DFT results

Formula  Symmetry  Method  Remark  E_form [eV per atom]
tetragonal MgSiSb2  No. 122  DFT-PBEsol  -  -0.02
trigonal TaSi4C5  No. 156  r²SCAN+SOC  -  -0.18
rhombohedral barium zinc oxide Ba3ZnO4  No. 167  DFT (LDA)  doubtful: it includes the strain energy of another functional's geometry  -2.54
monoclinic indium hafnium oxide In2Hf2O7  No. 12  DFT-r2SCAN  -  -2.81
orthorhombic hafnium titanium aluminum carbide Hf2TiAlC4  No. 47  optPBE-vdW  -  -0.56
triclinic RbCdIrIBr3Cl2  No. 1  PET-MAD-S 1.6 (machine-learned potential)  -  -1.12
rhombohedral Sn3H12GaN  No. 160  vdW-DF-cx  doubtful: it includes the strain energy of another functional's geometry  0.24
SnCoGe  F-43m  RPA@r²SCAN  -  0.01
trigonal titanium vanadium aluminum carbide Ti3VAl2C2  No. 156  optB88-vdW  doubtful: it includes the strain energy of another functional's geometry  -0.72
tetragonal Rb2CaCl2I2  No. 139  rev-vdW-DF2  -  -2.18
Cu2SbPS8  C2  DFT (LDA)  doubtful: it includes the strain energy of another functional's geometry  -0.10
tetragonal Ta-Pt-Al compound TaPt6Al  No. 123  DFT (LDA)  -  -0.75
cubic tantalum vanadium carbide TaV3C4  No. 221  BEEF-vdW  -  -0.47
cubic rubidium calcium magnesium fluoride Rb2CaMgF6  No. 225  DFT-PBEsol  -  -3.36
tetragonal La2W4Pb2SiGeC2  No. 107  DFT-r2SCAN  -  -0.13
ZrScRh10  C2/m  DFT-r2SCAN  -  -0.43
rhombohedral cesium barium bromide CsBaBr3  No. 167  optB88-vdW  doubtful: it includes the strain energy of another functional's geometry  -2.35
Ba2AlTaO6  P4/mmm  DFT (LDA)  doubtful: it includes the strain energy of another functional's geometry  -3.60
rhombohedral Co4P4SeS3  No. 146  DFT-r2SCAN  -  -0.57
tetragonal LaMn2AlGaB  No. 99  SevenNet-0 (machine-learned potential)  -  -0.46
Ag2Al2STe3  C2  DFT-PBEsol  -  -0.39
tetragonal magnesium lithium tin selenide MgLi2SnSe4  No. 82  DFT-HSE06  -  -1.07
triclinic Zn4SeS3Br4  No. 1  DFT-PBEsol  -  -0.66
trigonal tantalum niobium sulfide TaNb5S6  No. 162  PET-OMat-S (machine-learned potential)  -  -0.87
hexagonal CsBC  No. 194  r²SCAN+D3(BJ)  -  0.70
trigonal tantalum vanadium zinc carbide TaV3Zn2C2  No. 156  DFT-HSE06  -  -0.46
trigonal Mg-Y-Au-Hg compound MgYAu2Hg2  No. 164  r²SCAN+D3(BJ)-ATM+SOC  -  -0.56
orthorhombic vanadium platinum boride V3PtB4  No. 47  vdW-DF-cx  doubtful: it includes the strain energy of another functional's geometry  -0.72
Sn2GeSi5  P3m1  DFT-r2SCAN  -  0.15
ScSeF  C2/m  SevenNet-l3i5+D3(BJ) (machine-learned potential)  -  -2.59
orthorhombic Zn2Cd2SeTe3  No. 38  PET-MAD-S 1.6 (machine-learned potential)  -  -0.62
cubic Rh-Sn compound Rh3Sn  No. 221  DFT-HSE06  -  -0.41